r2SCAN+rVV10 gives a film of Ta2O5(110) on SrTiO3(100) a work of separation of 1.75 J m⁻², a d_min (film–substrate) of 1.78 angstrom and an interfacial dipole shift of 0.10 eV.
r2SCAN+rVV10 gives a film of Ta2O5(100) on BaNiO3(10-10) a work of separation of 0.99 J m⁻², a d_min (film–substrate) of 2.21 angstrom and an interfacial dipole shift of 2.92 eV.
r2SCAN+rVV10 gives a film of NaMgF3(001) on GaP(110) a work of separation of 0.83 J m⁻², a d_min (film–substrate) of 2.01 angstrom and an interfacial dipole shift of -1.64 eV.
r2SCAN+rVV10 gives a film of ZnSiN2(010) on NiWO4(120) a work of separation of 1.60 J m⁻², a d_min (film–substrate) of 1.69 angstrom and an interfacial dipole shift of 0.52 eV.
r2SCAN+rVV10 gives Pd(111) in contact with MoB(112) a work of separation of 4.09 J m⁻², a work of adhesion (limited to the metal's work of cohesion) of 3.78 J m⁻², a wetting angle θ of 0 degrees and an interfacial separation of 1.77 angstrom.
r2SCAN+rVV10 gives a film of ThGe(100) on LiGa(100) a work of separation of 1.66 J m⁻², a d_min (film–substrate) of 2.84 angstrom and a junction contact potential of 0.11 eV.
r2SCAN+rVV10 gives a film of InGaN2(100) [wurtzite (11-20)] on monoclinic Al2O3(100) a work of separation of 0.81 J m⁻², a d_min (film–substrate) of 2.03 angstrom and an interfacial dipole shift of 0.22 eV.
r2SCAN+rVV10 predicts that Pm-3m LaAlO3(110) on Pnma SrTa2O6(001) has a work of separation of 2.37 J m⁻², a d_min (film–substrate) of 1.85 angstrom and an interfacial dipole shift of 0.28 eV.
r2SCAN+rVV10 predicts that a film of ZnSe(110) on hexagonal MoS2(0001) has a work of separation of 0.24 J m⁻², a d_min (film–substrate) of 3.46 angstrom and an interfacial dipole shift of -0.05 eV.
r2SCAN+rVV10 gives a film of GdSb(100) on HfN(100) a work of separation of 1.57 J m⁻², a d_min (film–substrate) of 2.67 angstrom and a junction contact potential of 1.93 eV.
r2SCAN+rVV10 gives a film of BaSiF6(11-20) on RbDyO2(0001) a work of separation of 0.21 J m⁻², a d_min (film–substrate) of 2.89 angstrom and an interfacial dipole shift of 0.13 eV.
r2SCAN+rVV10 predicts that Mo(110) on BaF2(110) (fluorite structure) (remark: this method failed a lab check: a work of adhesion's change between two substrates) has a work of separation of 0.57 J m⁻², a work of adhesion (limited to the metal's work of cohesion) of 0.57 J m⁻² and a wetting angle θ of 146 degrees.